First-principles data

Crystal & Symmetry & System & experimental value & Theory & Remark & Result \\
\hline
ScGaO3 & R32 & - & - & DFT (PBEsol) & - & volume 10.7 Å³ per atom \\
FeCu & P4/mmm & - & - & DFT (PBEsol) & - & volume 11.3 Å³ per atom \\
t-ZrO2 & - & - & - & r2SCAN+SOC & doubtful & hole mass (harmonic mean over directions) 1.515 m_e \\
Sn3ZnO4 & - & two-dimensional (2D) nanosheet & - & r2SCAN+rVV10 & doubtful & electron affinity 2.75 eV \\
La3Pd3As4 & I-43d, #220 & - & - & DFT (r2SCAN) & - & formation energy -1.13 eV per atom \\
berlinite AlPO4 & P3221 & at 20 GPa & - & DFT (PBE) & - & change in volume -28.02 % \\
CrCoCuPb & F-43m, #216 & - & - & DFT (PBEsol) & - & formation energy 0.50 eV per atom \\
SrHfCO & R3m, #160 & -0.8% biaxial strain in the (0001) plane & - & DFT (PBEsol) & - & volume 14.6 Å³ per atom \\
Ge2Si5 & Imma & - & - & PET-OMat-S (machine-learned potential) & - & volume 21.3 Å³ per atom \\
wurtzite InN & P63mc & +1.5% biaxial strain in the (0001) plane, other dimensions held & - & DFT (PBEsol) & - & mean distance to the nearest neighbour 2.181 Å; shortest distance from In to its first shell of neighbours 2.181 Å; longest distance from In to its first shell of neighbours 2.184 Å \\
Pb5Sn5S6Te4 & Cm & - & - & r2SCAN+rVV10 & doubtful: it includes the strain energy of another functional's geometry & formation energy -0.50 eV per atom \\
BaPbAsI & Pmm2, #25 & - & - & TPSS & - & formation energy -0.71 eV per atom \\
YSc2Ga2N5 & R-3m & - & - & optB88-vdW & - & computed smallest direct gap 1.647 eV \\
GaSb & P63mc, #186 & on the lattice of InSb & unstrained GaSb (F-43m): Young's modulus 85 GPa (polycrystal, 298 K); unstrained GaSb (phase not stated): shear modulus 34.2 GPa (isotropic average) & DFT (PBE) & - & shear modulus (Hill average) 20.06 GPa; Young's modulus (Hill average) 41.28 GPa; elastic constant C11 43.35 GPa; elastic constant C12 2.18 GPa; elastic constant C13 -1.37 GPa; elastic constant C33 45.89 GPa \\
TlNiHf2F11 & P-1, #2 & - & - & PBE+U & - & largest spin moment on one atom 1.860 μB \\
GeBi2Se2Te2 & Imm2 & - & - & DFT (PBE) & doubtful: the gap is so narrow that the bands may be crossed or inverted & computed smallest direct gap 0.038 eV \\